DFT results

PBEsol ΔSCF on r2SCAN+rVV10 geometries run on surface-hydroxylated m-HfO₂(1̄11) (2.3 OH_t and 2.3 OH_br per nm²), N atom (bonded to 2 C and Zr, and to Hf of the surface; one of 2 alike) of intact adsorbed Zr(NMe2)4, surface concentration Γ = 0.76 nm⁻² (remark: not checked against measurements; at best metastable, as a reacted form is lower) finished: ΔBE(N 1s) relative to N bound to 2 C and Zr in Zr(NMe2)4(g) = -0.09 eV
PBEsol ΔSCF on HSE06 geometries run on Si₃N₄ on the polar planes of Al₀.₂₅Ga₀.₇₅N, N atom (bonded to 1 H at 1.02 Å, 2 Si at 1.82 Å and 1 Ga at 2.01 Å; bonded to the added H; 1.2 Å into the amorphous Si3N4 from the interface at the metal face (0001) of Al0.25Ga0.75N) at interstitial H (charge +1; 1.5 Å into the amorphous Si3N4 from the interface at the metal face (0001) of Al0.25Ga0.75N) in a stack (remark: atoms' shifts narrowly missed their lab check; one small model of the interface) finished: change in the same atom's N 1s binding energy on introducing the defect = 2.61 eV, ΔEB^initial(N 1s) vs. the same atom without the defect = 2.34 eV, N 1s chemical shift due to final-state effects, relative to the same atom in the defect-free system = 0.27 eV
PBEsol ΔSCF on r2SCAN geometries run on wurtzite gallium nitride (space group P6₃mc), substitutional Be on the Ga site, charge -1, atom: N with 1 Be at 1.83 Å and 3 Ga at 1.93 Å, 1.8 Å from the defect (remark: such values missed their lab check) finished: EB(N 1s) − EB(N 1s, perfect crystal) = -0.79 eV
r2SCAN ΔSCF on r2SCAN+rVV10 geometries run on OH-terminated α-cristobalite SiO₂(101) bearing 4.9 single Si–OH groups per square nanometer, N atom (in a molecule with no bond to the surface; bonded to 2 C and Hf; accepting an H bond from O; one of 4 alike) of intact adsorbed Hf(NEt2)4, surface concentration Γ = 0.61 nm⁻² (remark: not checked against measurements; at best metastable, as a reacted form is lower) finished: core-level N 1s binding-energy shift (relative to N bonded to 2 C and Hf in gaseous Hf(NEt2)4) = 0.32 eV, initial-state part of the N 1s shift (relative to N bonded to 2 C and Hf in gaseous Hf(NEt2)4) = 0.92 eV, final-state (screening) part of the N 1s shift (relative to N bonded to 2 C and Hf in gaseous Hf(NEt2)4) = -0.60 eV
r2SCAN ΔSCF run on wurtzite aluminum nitride (space group P6₃mc), substitutional Mg on the Al site neighboring H in an interstitial position, charge 0, atom: N with 1 H at 1.03 Å, 3 Al at 1.95 to 1.96 Å and 1 Mg at 2.13 Å, 1.0 Å from the defect (remark: such values missed their lab check) finished: EB(N 1s) − EB(N 1s, perfect crystal) = 1.58 eV, N 1s BE shift due to initial-state effects, relative to the perfect lattice = 1.31 eV, screening contribution to the N 1s binding-energy shift with respect to the pristine crystal = 0.27 eV
HSE06 ΔSCF on r2SCAN geometries run on Si2N2O (space group Cmc21), Al on Si's site next to a vacancy of O, charge +1, atom: N with 2 Si at 1.70 to 1.71 Å and 1 Al at 1.75 Å, 1.7 Å from the defect (remark: such values missed their lab check) finished: EB(N 1s) − EB(N 1s, perfect crystal) = 0.15 eV
r2SCAN ΔSCF on r2SCAN+rVV10 geometries run on Si(100)-(2×1):H with H–Si–Si–H dimers, N atom (in C6H18N3Sn; bonded to 2 C and Sn; one of 3 alike) of reacted Sn(NMe2)4 (split into C6H18N3Sn (on Si) and C2H6N (on Si)), surface concentration Γ = 0.85 nm⁻² (remark: not checked against measurements; other products may be lower) finished: N 1s core-level shift relative to N bonded to 2 C and Sn in gas-phase Sn(NMe2)4 = -1.09 eV, initial-state shift ΔE_init(N 1s) relative to N bonded to 2 C and Sn in a free Sn(NMe2)4 molecule = 0.27 eV, final-state (screening) part of the N 1s shift (relative to N bonded to 2 C and Sn in gaseous Sn(NMe2)4) = -1.36 eV
PBEsol ΔSCF on r2SCAN+rVV10 geometries run on a-Al₂O₃ functionalized with OH at 7.2 groups/nm², N atom (bonded to C and N, and to Al of the surface) of intact adsorbed 1,2,4-triazole, surface concentration Γ = 0.90 nm⁻² (remark: not checked against measurements; one small patch, and a learned potential made the glass; the surface is metastable, as it has a lower form) finished: core-level N 1s binding-energy shift (relative to N bonded to C and N in gaseous triazole) = 0.20 eV
r2SCAN ΔSCF run on beta-Si3N4 (space group P63/m), Ge on Si's site next to P on Si's site, charge -1, atom: N with 1 Si at 1.73 Å, 1 P at 1.74 Å and 1 Ge at 1.83 Å, 1.7 Å from the defect (remark: such values missed their lab check) finished: nitrogen 1s core-electron binding energy minus its value at the same site in the defect-free lattice = -0.47 eV, N 1s binding energy minus its site-averaged value in the defect-free lattice = -0.37 eV, N 1s BE shift due to initial-state effects, relative to the same lattice site in the pristine bulk = -0.05 eV, core-hole screening component of the nitrogen 1s XPS chemical shift vs. the same crystallographic site in the defect-free crystal = -0.42 eV
r2SCAN ΔSCF on r2SCAN+rVV10 geometries run on hydroxylated MgO(111) surface with 13.1 bridging OH groups per nm², N atom (in C6H18HfN3; bonded to 2 C and Hf; accepting an H bond from O; one of 3 alike) of the adsorbed product of the step O-H* + Hf(NMe2)4 → O-Hf(NMe2)3* + HNMe2, surface concentration Γ = 1.09 nm⁻² (remark: not checked against measurements; the product may have lower forms) finished: N 1s XPS peak shift in binding energy, with N bonded to 2 C and one Hf in vapor-phase Hf(NMe2)4 set to zero = -2.66 eV, initial-state contribution to ΔCEBE(N 1s) w.r.t. N bonded to 2 C and Hf in an isolated Hf(NMe2)4 molecule = -1.94 eV, screening contribution ΔE_scr to the N 1s XPS shift from N with 2 C and one Hf as nearest neighbours in Hf(NMe2)4 vapour = -0.72 eV
PBEsol ΔSCF on HSE06 geometries run on Si₃N₄-on-silicon system with (001) substrate orientation, N atom (bonded to 3 Si at 1.76 to 1.80 Å; 0.4 Å into the Si from the interface) in a stack (remark: atoms' shifts narrowly missed their lab check; one small model of the interface; includes this model's interface dipole) finished: N 1s BE shift (reference: mean peak position inside the amorphous Si₃N₄ film) = -0.31 eV, N 1s binding energy shift without final-state screening, measured from the average line inside the amorphous Si₃N₄ = 0.31 eV, final-state (relaxation) component of the N 1s chemical shift referenced to the mean peak position inside the amorphous Si₃N₄ = -0.62 eV
RPBE ΔSCF on r2SCAN+rVV10 geometries run on pristine rhodium (111) substrate, N atom (in C2H6N; bonded to 2 C, and to 2 Rh of the surface) of the adsorbed product of the step Hf(NMe2)4 → Hf(NMe2)3* + NMe2*, surface concentration Γ = 1.01 nm⁻² (remark: not checked against measurements; the product may have lower forms) finished: work-function-corrected N 1s BE shift (adsorbate-free surface Φ added) relative to N bonded to 2 C and Hf in gas-phase TDMAHf = 0.55 eV
r2SCAN ΔSCF on r2SCAN+rVV10 geometries run on a-InGaZnO₄ functionalized with OH at 6.9 groups/nm², N atom (bonded to 2 C and Si; accepting an H bond from O) of intact adsorbed SiMe2(NMe2)2, surface concentration Γ = 0.86 nm⁻² (remark: not checked against measurements; one small patch, and a learned potential made the glass; the surface is metastable, as it has a lower form; a bond of the surface opens) finished: N 1s binding energy shift relative to N bonded to 2 C and one Si in gas-phase SiMe2(NMe2)2 = 0.10 eV, initial-state contribution to the N 1s core-level shift relative to N bonded to 2 C and Si in gas-phase SiMe2(NMe2)2 = 1.04 eV, ΔE_final(N 1s) (screening part of the BE shift, vs N bonded to 2 C and Si in gas-phase SiMe2(NMe2)2) = -0.94 eV
PBEsol ΔSCF on r2SCAN geometries run on bixbyite indium(III) oxide, substitutional N on the O site neighboring substitutional Zr on the In site, charge 0, on the In site with 6 O at 2.13 to 2.23 Å, atom: N with 1 Zr at 2.07 Å and 3 In at 2.13 to 2.21 Å, part of the defect (remark: such values missed their lab check) finished: N 1s binding energy minus that of nitrogen substituting for oxygen in charge state -1 = 0.39 eV
HSE06 ΔSCF on r2SCAN geometries run on BN (space group F-43m), C on N's site next to a vacancy of B, charge -2, atom: N with 3 B at 1.47 to 1.49 Å, 1.7 Å from the defect (remark: such values missed their lab check) finished: EB(N 1s) − EB(N 1s, perfect crystal) = -3.62 eV
r2SCAN ΔSCF run on hexagonal lanthana (space group P3̄m1), substitutional N on the O site neighboring H in an interstitial position, charge 0, on the O site with 6 La at 2.73 Å, atom: N with 1 H at 1.02 Å, 6 La at 2.68 to 2.88 Å and 6 O at 3.11 to 3.18 Å, part of the defect (remark: such values missed their lab check) finished: N 1s binding energy minus that of nitrogen substituting for oxygen in charge state -1 = 1.58 eV, initial-state component of the N 1s XPS chemical shift, referenced to nitrogen substituting for oxygen in the -1 charge state = 1.08 eV, final-state contribution to the N 1s core-level shift relative to N on the O site in charge state -1 = 0.50 eV
RPBE ΔSCF on r2SCAN+rVV10 geometries run on clean TiN(100) slab, N atom (in C2H6N; bonded to 2 C, and to Ti of the surface) of the adsorbed product of the step HfCp(NMe2)3 → Hf(C5H5)(NMe2)2* + NMe2*, surface concentration Γ = 0.86 nm⁻² (remark: not checked against measurements; the program warned about the relaxation's electronic state; the product may have lower forms; the hole is probably overscreened in this small cell) finished: N 1s core-electron binding energy shift (ΔCEBE) from N attached to 2 C and one Hf in gaseous CpHf[N(CH3)2]3, with the surface's pre-adsorption work function φ added = -2.36 eV
PBEsol ΔSCF on r2SCAN+rVV10 geometries run on pristine tungsten (110) substrate, N atom (in C8H24N4Ta; bonded to 2 C and Ta, and to W of the surface; one of 3 alike) of reacted Ta(NMe2)5 (split into C8H24N4Ta (on W) and C2H6N (on W)), surface concentration Γ = 0.88 nm⁻² (remark: not checked against measurements; other products may be lower) finished: N 1s core-level shift with respect to the mean of the nonequivalent N sites bound to 2 C and Ta in gaseous PDMAT after adding the adsorbate-free surface's work function = 0.66 eV
HSE06 ΔSCF on r2SCAN+rVV10 geometries run on clean GaAs(110) slab, N atom (bonded to 2 C and Si, and to Ga of the surface) of intact adsorbed SiMe3(NMe2), surface concentration Γ = 0.74 nm⁻² (remark: not checked against measurements) finished: N 1s BE shift referenced to N attached to 2 C and one Si in TMSDMA vapor = 0.71 eV
PBEsol ΔSCF on r2SCAN+rVV10 geometries run on pristine ruthenium (0001) substrate, N atom (bonded to 2 H and N, and to Ru of the surface; one of 2 alike) of intact adsorbed N2H4, surface concentration Γ = 0.99 nm⁻² (remark: not checked against measurements) finished: work-function-corrected N 1s BE shift (adsorbate-free surface Φ added) relative to N bonded to 2 H and N in gas-phase N₂H₄ = 0.18 eV
HSE06 ΔSCF on r2SCAN geometries run on 4H-silicon carbide (space group P6₃mc), substitutional Cl on the C site neighboring substitutional N on the C site, 4H polytype, charge 0, on the C site with 4 Si at 1.88 to 1.90 Å, atom: N with 3 Si at 1.74 to 1.78 Å, part of the defect (remark: such values missed their lab check) finished: N 1s binding energy minus that of nitrogen substituting for carbon in charge state +1 = -2.06 eV
r2SCAN ΔSCF on r2SCAN+rVV10 geometries run on OH-covered β-Ga₂O₃(010) (terminal hydroxyl density 5.8 nm⁻², bridging hydroxyl density 5.8 nm⁻²), N atom (in C9H24HfN3; bonded to 2 C and Hf; one of 3 alike) of the adsorbed product of the step O-H* + Hf(NEtMe)4 → O-Hf(NEtMe)3* + HNEtMe, surface concentration Γ = 0.73 nm⁻² (remark: not checked against measurements; the product may have lower forms) finished: change in N 1s binding energy from its value for N bonded to 2 C and one Hf in tetrakis(ethylmethylamido)hafnium(IV) vapour = -1.00 eV, initial-state contribution to the N 1s core-level shift relative to N bonded to 2 C and Hf in gas-phase Hf(NEtMe)4 = -0.21 eV, final-state contribution to the N 1s core-level shift relative to N bonded to 2 C and Hf in gas-phase Hf(NEtMe)4 = -0.79 eV
PBEsol ΔSCF on r2SCAN+rVV10 geometries run on bare Co(0001), N atom (in N2; bonded to N, and to Co of the surface) of reacted N2O (split into N2 (on Co) and O (on Co)), coverage 1.19 per nm² (remark: not checked against measurements; other products may be lower) finished: ΔEB(N 1s) vs. N bonded to N in N₂O(g), Φ of the adsorbate-free surface added = -3.15 eV
PBEsol ΔSCF on r2SCAN+rVV10 geometries run on Mo(110) surface with a 1/2 ML (2×1) oxygen overlayer in threefold sites, N atom (in C8H24N4Ta; bonded to 2 C and Ta, and to Mo of the surface) of reacted Ta(NMe2)5 (split into C8H24N4Ta (on Mo and O) and C2H6N (on Mo)), surface concentration Γ = 0.89 nm⁻² (remark: not checked against measurements; other products may be lower) finished: N 1s core-level shift with respect to the mean of the nonequivalent N sites bound to 2 C and Ta in gaseous PDMAT after adding the adsorbate-free surface's work function = 0.98 eV